First-principles data

Calculations on HfSi2Ge3N8 [C2/m] with TM (remark: doubtful: it includes the strain energy of another functional's geometry) yield an energy of mixing from Si3Ge3N8 and Hf3Ge3N8 in the R-3m structure of 108.6 meV/atom.